{"compound": "YbCsS₂", "space_group": "P6₃/mmc", "system": "Se substitutional on S, 1 out of 16", "method": "DFT-PBEsol", "substitution energy [eV]": 0.29}
{"compound": "half-Heusler NiErSb", "system": "Si substitutional on Sb, 1 out of 8", "method": "DFT-r2SCAN", "substitution energy [eV]": 1.12}
{"compound": "ordered InTe₀.₅Se₀.₅", "space_group": "R-3m", "system": "S substitutional on Se, 1 out of 7", "method": "DFT-r2SCAN", "substitution energy [eV]": 0.12}
{"compound": "ordered Ta₀.₅Nb₀.₅Mo₃", "space_group": "P4/mmm", "system": "Cr substitutional on Nb, 1 out of 4", "method": "DFT-HSE06", "remark": "doubtful: it includes the strain energy of another functional's geometry", "substitution energy [eV]": 1.83}
{"compound": "δ-Cr", "system": "substitutional Ru atom (12-fold site), 1 out of 32", "method": "r2SCAN+rVV10", "remark": "doubtful: it includes the strain energy of another functional's geometry", "substitution energy [eV]": -0.01}
{"compound": "GdV2O4", "space_group": "I41/amd", "system": "La substituting for Gd, 1 in 4", "method": "DFT-r2SCAN", "remark": "not the ground state; doubtful: it includes the strain energy of another functional's geometry", "substitution energy [eV]": 0.17}
{"compound": "NbTa₄Ti₃C₄", "space_group": "P3m1", "system": "Zr substitutional on Nb, 1 out of 4", "method": "DFT-PBEsol", "substitution energy [eV]": 0.18}
{"compound": "B20 PtAl", "space_group": "P213", "system": "Ag substituting for Pt, 1 in 16", "method": "DFT-r2SCAN", "substitution energy [eV]": 1.78}
{"compound": "Al₁₂W", "space_group": "Im-3", "system": "Cd substitutional on W, 1 out of 4", "method": "SevenNet-0 (machine-learned potential)", "substitution energy [eV]": 2.88}
{"compound": "Zr2Ti2NbN5", "space_group": "R-3m", "system": "W substituting for Nb, 1 in 4", "method": "DFT-r2SCAN", "substitution energy [eV]": 2.51}
{"compound": "Sn₃ZrS₄Se₄", "space_group": "C2/m", "system": "Br substitutional on S (next to 2 Sn and 1 Zr), 1 out of 8", "method": "DFT-HSE06", "remark": "doubtful: it includes the strain energy of another functional's geometry", "substitution energy [eV]": -0.35}
{"compound": "Sc3Pd2Ge4", "space_group": "C2/m", "system": "Al substituting for Ge (9-fold site), 1 in 12", "method": "SevenNet-l3i5 (machine-learned potential)", "substitution energy [eV]": 0.26}